CH₃OH* dissociation to CH₃O* + H* on CH₂CHCH₂/Ir(111) with 2.9 CH₂CHCH₂ species/nm², 1.03 nm² surface supercell | optB88-vdW//rev-vdW-DF2 (remark: not checked against measurements) | reaction energy with each species adsorbed separately: -0.01 eV
SiO₂(101) (α-cristobalite, single SiOH: 4.9 nm⁻²), C atom (bonded to 3 H and C; one of 3 alike) of intact adsorbed Y(EtCp)3, 0.61 nm⁻² coverage | r2SCAN ΔSCF on r2SCAN+rVV10 geometries (remark: not checked against measurements) | core-level C 1s binding-energy shift (relative to C bonded to 3 H and C in gaseous Y(EtCp)3, a mean over 3 such atoms): -0.41 eV | initial-state part of the C 1s shift (relative to C bonded to 3 H and C in gaseous Y(EtCp)3, a mean over 3 such atoms): -0.09 eV | final-state (screening) part of the C 1s shift (relative to C bonded to 3 H and C in gaseous Y(EtCp)3, a mean over 3 such atoms): -0.32 eV
reaction H₂* → 2 H* on Co/Si-terminated CoSi(100) precovered with 17.9 H per nm², 1.17 nm² surface supercell | optB88-vdW//rev-vdW-DF2 (remark: the same calculation in rev-vdW-DF2 missed its lab check on clean surfaces' barriers; getting through the layer probably has a higher barrier; it binds differently on the clean surface) | TS energy shift, covered minus clean surface, gas-referenced: 0.28 eV
the aqueous cleavage of the Si-N bond of Si(NHSiH3)(NH2)2-NHSiH3 (a cluster model of silicon nitride) by H3PO4 with H3O⁺, 3 further explicit waters, etchant at 1 mol/L, its parts already together, associative path | PBE0-D3(BJ)/SMD//B3LYP-D4 (remark: this method missed its lab check; the change with temperature is unreliable; probably overstates the barrier, as another protonated group would leave first; ωB97M-V's Si-N barriers are far below those from measured etch rates) | log10 of the pseudo-first-order Eyring rate constant per bond in s⁻¹ at 80 °C and 1 mol/L preassociated etchant: 6.8 | log10 of the pseudo-first-order Eyring rate constant per bond in s⁻¹ at 160 °C and 1 mol/L preassociated etchant: 8.1
wurtzite GaN, defect pair of a substitutional scandium impurity at the gallium site and a substitutional calcium impurity at the gallium site (Sc_Ga–Ca_Ga), charge +1, spin 1, about Cs symmetry, nucleus: Ga with 4 N at 1.92 to 1.96 Å, 1.96 Å from the atom with the most spin, mean of 2 alike | DD-PBE0 on HSE06 geometries (remark: the isotropic part lacks core polarization) | ⁶⁹Ga isotropic hyperfine coupling: -47.2 MHz | axial hyperfine coupling constant b of ⁶⁹Ga (with A∥ = a + 2b): 1.10 MHz
zinc-blende ZnS (F4̄3m, #216), substitutional indium impurity at the zinc site (In_Zn) | DD-RSH-CAM (remark: a lower state may be missing; a further charge may be stable; this method missed its lab check) | highest stable charge q: 1 e | lowest stable charge state q: -1 e
bare Ge(100), with buckled dimers (p(2×2)), band of the Mo-O stretch of O bonded to Mo (one mode per cell) at the reacting site before the step MoO2Cl* → MoO2* + Cl* (earlier: MoO2Cl2 dissociates at its bond to Cl), 1.3 nm² cell | PBEsol (remark: not checked against measurements; rough, from few k-points) | IIR per cell (in-plane, x + y): 370 km/mol
H interstitial in an amorphous In-Mg mixed oxide (In:Mg = 5:1 by moles of metal), -1 charge, hydroxyl H on an O linked to In at 2.23, 2.24, 2.38 Å, next O at 1.64 Å from H | r²SCAN (remark: a learned potential made the glass; this method's wavenumbers just missed their lab check) | calculated harmonic O-H stretch frequency: 2857 cm^-1 | O–H bond distance: 1.007 Å | Bader atomic charge of H: 0.61 e
amorphous indium-gallium oxide (1:5 In:Ga), Ga atom (bonded to 4 O at 1.84 to 1.90 Å) (the lower in coupling of 2 such), no defects, quench #5 | r²SCAN (remark: such values missed their lab check; a learned potential made the glass) | quadrupole interaction constant C_Q of the ⁷¹Ga nucleus: -17.1 MHz | EFG asymmetry parameter η: 0.48
reaction AlH2(N(CH3)2)* → AlH2* + N(CH3)2* on Al-terminated D023-ZrAl3(110) | harmonic transition-state theory on RPBE//rev-vdW-DF2 | base-10 logarithm of the forward reaction rate constant in s⁻¹ at 200 °C: 6.2 | base-10 logarithm of the forward reaction rate constant in s⁻¹ at 300 °C: 7.5 | base-10 logarithm of the forward reaction rate constant in s⁻¹ at 400 °C: 8.4 | log10 of the reverse reaction rate per site in s⁻¹ at unit coverages and 300 °C: 6.9 | log10 of the reaction probability per gas-surface collision at 300 °C: 0.0
OH/H-terminated Si(100)-(2×1) (one of each per dimer, all OH on the same side of the dimer row), those unreacted O-H bonds that were held in place (1 per cell) around the step O-H* + HfCl4 → O-HfCl3* + HCl, 1.2 nm² supercell | finite-field PBEsol (remark: not checked against measurements; each bond is taken as a local mode) | summed IR stretch intensity (before the step, E ⊥ surface): 17 km/mol
amorphous indium gallium zinc oxide with an atomic ratio of In:Ga:Zn = 2:1:3, hydroxyl's O at interstitial H (charge -1; with two electrons trapped on metals) | r²SCAN (remark: such values missed their lab check; a learned potential made the glass; most sites may ionize in a larger cell; some sites aren't minima in HSE06; most sites include a lasting rearrangement of the glass; most sites are probably less stable than at charge +1) | average absolute ¹⁷O quadrupole coupling constant C_Q for 29 sites: 4.96 MHz | minimum magnitude of the ¹⁷O quadrupolar coupling constant C_Q over 29 sites: 1.35 MHz | max abs(C_Q) of ¹⁷O over 29 sites: 7.54 MHz | ¹⁷O C_Q magnitude std. dev. (1σ, 29 sites): 1.46 MHz | average magnitude of C_Q = e²qQ/h for ¹⁷O over the 5 sites with a bonding environment of 2 In and 1 Zn: 4.19 MHz | average magnitude of C_Q = e²qQ/h for ¹⁷O over the 6 sites with a bonding environment of 1 In and 2 Zn: 5.57 MHz
amorphous HfO₂ surface at a coverage of 6.7 F atoms per nm², C atom (bonded to 2 H, C and S) of intact adsorbed EtSH, 0.84 nm⁻² coverage | HSE06 ΔSCF on r2SCAN+rVV10 geometries (remark: its lab check passed, but had no case like this; one small patch, and a learned potential made the glass; the surface is metastable, as it has a lower form) | C 1s core-level binding energy (CLBE, from the surface's pre-adsorption vacuum level, aligned to one measured peak): 291.53 eV
CH₃Br adsorbed on the (010) surface of ScSi with mixed Sc/Si termination (lattice parameters c < a < b) | optB88-vdW//rev-vdW-DF2 (remark: the same calculation in rev-vdW-DF2 missed its lab check) | Ead (negative = bound): -0.78 eV | reaction energy to form it from the gases CH₄, HBr and H₂: -0.04 eV
H₂O(a) + Cl(a) → HCl(a) + OH(a) on Ni₂Al₃(101̄1) (Al-terminated) | r2SCAN+rVV10//rev-vdW-DF2 (remark: not checked against measurements) | reaction energy with each species adsorbed separately: 0.79 eV
BN (F-43m), vacancy of N, net spin 0 μB at charge +3 and 1 μB at charge +2 | DD-r2SCAN (remark: such values missed their lab check) | spectral width of the emission at T = 0 K (e⁻ capture, initial q = +3): 0.71 eV